| Crystal | Functional | Remark | Atomic adsorption energy at the ascending step edge, relative to the free atom (negative if bound) [eV] |
|---|---|---|---|
| a single Mo adatom at a close-packed step of Al(100) | RPBE | the same calculation in r2SCAN+rVV10 missed its lab check on metal adatoms; a lower site may have been missed; the adatom is metastable, as it's lower once it enters or rearranges the surface; functionals disagree on its spin | -3.831 |